Calculated properties

| crystal | symmetry | case | method | remark | result |
|---|---|---|---|---|---|
| the gas-phase protolysis WCl5 + CH3CH2OH → W(CH3CH2O)Cl4 + HCl | - | - | ωB97X-D3(BJ) | - | r(W–Cl) of the reacting bond in the first reactant 2.30 Å; MBO(W–Cl) for the reacting bond in the first reactant 1.10; atomic charge of W in the first reactant from Hirshfeld population analysis 0.51 e; r(H-O) for the reacting bond of reactant 2 0.96 Å; Mayer bond order of the second reactant's reacting hydrogen–oxygen bond 0.98 |
| a-GeO₂ | - | one H2O molecule, energetically preferred site in one glass model, centered 1.74 Å from the nearest atom of the unperturbed network, closest approach H–O at 1.75 Å, guest at rest | r²SCAN+rVV10 | a learned potential made the glass | atoms-in-molecules (AIM) net molecular charge 0.08 e; maximum intramolecular bond distance 0.990 Å; maximum displacement magnitude among the glass matrix atoms 0.89 Å; glass-network distortion energy ΔE_dist 1.08 eV |
| reaction HCl + Sn(OH)₃(OSnF₂(OH)) → SnF₂Cl(OH) + Sn(OH)₄ in aqueous solution | - | 1 mol dm⁻³ in pure water, undissociated forms, no explicit solvent | ωB97M-V/SMD//B3LYP-D4 | checked against only a few measurements | reaction Gibbs energy ΔrG at 25 °C -59.6 kJ mol⁻¹; electronic reaction energy -42.4 kJ mol⁻¹ |
| diffusion of the pair of substitutional S and a vacancy on Si sites along the (114)[1-10] symmetric tilt grain boundary in C11b MoSi2 | - | - | GGA-PBEsol | not checked against measurements | activation energy for migration along [11̄0] 2.13 eV; activation energy for migration along [221̄] 3.60 eV; minimum migration barrier over directions, relative to the bulk value 1.01 eV; migration barrier in the easiest direction minus the bulk's, plus the segregation energy -1.57 eV |
| adsorbate-free Mo(110) | - | band of the bend of CH bonded to two C and two Mo (mixed with the C-C stretch of CH bonded to two C and two Mo; C-C stretch of CH bonded to two C and Mo; the 5th highest in wavenumber of 7 such; one mode per cell) at the reacting site before the step C5H5* + H* → CpH (earlier: CpH dissociates at a bond to H), 1.1 nm² supercell | rev-vdW-DF2 | such values missed their lab check in r2SCAN+rVV10 | vibrational frequency in the harmonic approximation 972 cm-1 |
| cubic C | Fd3̄m, #227 | silver on a lattice site (AgC), charge -1, spin 1, about C3v symmetry, nucleus: C with 4 C at 1.52 to 1.55 Å, 3.93 Å from the atom with the most spin, mean of 6 alike | HSE | - | carbon-13 contact hyperfine coupling 17.5 MHz; ¹³C anisotropic hyperfine parameter b (A∥ = a + 2b) 1.89 MHz; atomic spin population (Voronoi partitioning) 0.030 electrons; s-projected spin magnetization within the atom's PAW sphere 0.005 electrons; p-orbital spin population in the atom's PAW sphere 0.018 electrons |
| a-SiO₂ on a-InGaZnO₄ | - | Ga atom (bonded to 4 O at 1.81 to 1.95 Å; 3.4 Å from the defect's centre; 3.6 Å into the amorphous InGaZnO4 from the interface) at an O vacancy with 2 N in place of 2 O beside it (charge 0; 1.0 Å into the amorphous InGaZnO4 from the interface) in a stack | HSE06 ΔSCF | atoms' shifts narrowly missed their lab check; one small model of the interface; includes a wider rearrangement of the stack | XPS binding-energy shift of Ga 2p from the same atom's defect-free value 0.19 eV |
| HF-modified H:Si(100)-(2×1) (1.7 added HF/nm², originally one H per dimer atom) | - | recoil ejection of H from the surface, hydrogen at the very top of the slab, attached through 1 H–Si bond, recoiling perpendicularly outward, 0 K, 1.18 nm² cell | RPBE on r²SCAN geometries | the same calculation in r2SCAN missed its lab check on differences between elements' cohesive energies | energy to remove a neutral H atom to infinity without relaxation 3.34 eV |
| [Fe(H₂O)₆]³⁺ + C₅H₁₀NO₂S⁻ ⇌ [Fe(C₅H₁₁NO₂S)(OH)(H₂O)₄]²⁺ + H₂O in water | - | ligand, in any protonation state: L-methioninate | ωB97M-V/C-PCM//B3LYP-D4 with no outer waters | the same calculation in ωB97M-V/SMD missed its lab check | log10 of the stability constant at 25 °C 35.5 |
| HfZrO₄ | Pc, #7 | silicon–tantalum defect pair (SiHf–TaHf), polar orthorhombic phase, Hf and Zr in alternate (001) planes, charge 0, spin 1/2, about C1 symmetry, nucleus: Hf with 7 O at 2.03 to 2.29 Å, 3.74 Å from the atom with the most spin | HSE | this charge is never the stable one | atomic spin population (Voronoi partitioning) 0.006 electrons; d-orbital spin population in the atom's PAW sphere 0.005 electrons |
| gas-phase ligand-exchange intermediate (reactants Ta(CH₃O)₅ + SiH₂Cl₂, products Ta(CH₃O)₄Cl + SiH₂ClOCH₃) | - | S = 0, new bonds formed and old bonds not yet broken | ωB97X-D3(BJ) | - | Si–O distance (bond formed in the reaction) 1.87 Å; Si-O Mayer bond order (bond formed by the reaction) 0.58 |
| Nb atom inserted into amorphous Si₃N₄ | - | total charge +3, EF halfway between the band edges, sample mean over cells with the metal at each cell's lowest-energy site | DD-PBE0 on r²SCAN geometries | not checked against measurements; a learned potential made the glass; the guest binds to a flaw of the glass in some cells | solution energy relative to an isolated Nb atom -3.69 eV |